DFT results

Sr₃CaZn₂ (P4/mmm, tetragonal), V(Sr)⁰ center (14-fold site), 24 atoms/cell by r2SCAN+SOC => mean density of states in a window of roughly ±0.4 eV centred on EF 0.881 states/eV per atom
Ba₇Bi₃O₂ (I4/mmm, tetragonal), V(Ba)⁰ center (site 2 of 3), 24-site supercell, all Δμ = 0 relative to the elemental phases by HSE06 hybrid DFT (remark: doubtful: it includes the strain energy of another functional's geometry) => E_form 1.15 eV
Zr₃Nb₂Sn₃ (P6₃/mcm, hexagonal), In(Sn) center, 1 in every 12 substituted by r2SCAN meta-GGA => unit-cell parameter a 8.369 Å, lattice constant c 5.626 Å, mean distance between the dopant and its 11 nearest neighbours 3.026 Å, volume change per atom 0.036 %
Ti2ZnGe3 (Amm2), (010) surface, 3.7 Å film by DFT (PBEsol) => surface energy γ 1.79 J/m2
Sr₂Rh₄InAs₃ (P4̄m2, tetragonal), V(Rh)⁰ center (site 1 of 3), 30 atoms/cell by optB86b-vdW => mean density of states in a window of roughly ±0.4 eV centred on EF 0.583 states/eV per atom
hexagonal CdTe(101̄0) surface, film thickness 11.9 Å by PBE0@PBE => E_vac − E_VBM 6.11 eV; vs measured: CdTe (F-43m): ionisation energy 5.78 eV
V3Pd4 (P6/mmm), neutral O interstitial, 28-atom cell, Pd-rich by r2SCAN meta-GGA => E_form -2.26 eV
Y₄PtZn₂Al(112̄0) surface (R3̄m, rhombohedral), film thickness 5.0 Å by DFT (PBEsol) => vacuum work function 3.23 eV
Ti₈C₄NO₃ (R3̄m, rhombohedral), Si(C) center (site 1 of 2), Si doping level: 6.25% by r2SCAN meta-GGA => mean density of states in a window of roughly ±0.4 eV centred on EF 0.381 states/eV per atom
SrMgPtGa₂ (Imm2, orthorhombic) by DFT (PBEsol) => min. optical phonon freq. at Γ (imag. as negative) 74.13 cm^-1
Y₂C₂Se (P1̄, triclinic), O(C) center (site 2 of 2), 1 in every 12 substituted by OFR2 => mean density of states in a window of roughly ±0.4 eV centred on EF 0.284 states/eV per atom
CoPtSe₄ (P2/m, monoclinic), freestanding sheet, thickness 1 layer by r2SCAN+rVV10 => E_f -0.23 eV atom⁻¹
Ir₅Rh₃ (Cmmm, orthorhombic) by r2SCAN meta-GGA => mean density of states in a window of roughly ±0.4 eV centred on EF 1.050 states/eV per atom
YbHg (Pm3̄m, cubic), Ti(Yb) center, 1 in every 16 substituted by DFT (PBEsol) (remark: doubtful) => substitutional energy 1.71 eV
Ta₂WVS₈ (Pmm2, orthorhombic) by SOGGA => net magnetic moment μ 0.12 Bohr magnetons per atom
Ta₅Ru₆Cu(001) surface (Immm, orthorhombic), film thickness 13.1 Å by vdW-DF2 (remark: doubtful) => mean density of states in a window of roughly ±0.2 eV centred on EF 0.665 states/eV per atom
Na₄AlGaF₁₀ (C2/m, monoclinic) by PBEsol+D3(BJ) (remark: doubtful: it includes the strain energy of another functional's geometry) => E_f -2.98 eV atom⁻¹
Ta₃AgAu (I4mm, tetragonal) by EAM (force field) (remark: doubtful: it relaxed to a cell whose proportions differ from the given one's by over 8%) => mean atomic volume 18.2 Å3/atom
CdHg₂Zn₂Te₅ (P1, triclinic), Sn(Zn) center (site 2 of 2), 1 in every 6 substituted by r2SCAN meta-GGA => total spin magnetic moment of the cell 0.000 Bohr magnetons, highest spin moment of any atom 0.000 Bohr magnetons
Li4CuNBr2 (Immm), (100) surface, 7.3 Å film by HSE06 hybrid DFT => electron affinity 2.49 eV
WReS4 (Cm) by r2SCAN+D3(BJ) => average spacing between adjacent layers 6.149 Å
Nb₂Ti₃C₅(100) surface (C2/m, monoclinic), film thickness 8.9 Å by r2SCAN+SOC => mean density of states in a window of roughly ±0.2 eV centred on EF 0.322 states/eV per atom
PuP (Fm3̄m, cubic), Te(P) center, 1 in every 16 substituted by HSE06 hybrid DFT => total spin magnetic moment of the cell 79.72 Bohr magnetons, highest spin moment of any atom 4.936 Bohr magnetons
RbInBiH (R3m, rhombohedral), V(Bi)⁰ center, 32 atoms/cell by r2SCAN meta-GGA (remark: doubtful: the moment doesn't fit the electron count, so bands are partly filled on this k-mesh) => calculated gap between the highest occupied and lowest unoccupied levels 0.000 eV